| crystal | space group | system | functional | remark | result |
|---|---|---|---|---|---|
| Mg4Y3Cu2 | C2/m | (100) surface, 7.7 Å film | GGA-PBEsol | doubtful | density of electronic states g(E) within roughly 0.2 eV on either side of the Fermi level 0.945 states/eV per atom |
| TaNi₆Zn | P4/mmm | Nb substituting for Ta, site fraction 1/4 | GGA-PBEsol | - | density of electronic states g(E) within roughly 0.4 eV on either side of the Fermi level 0.840 states/eV per atom |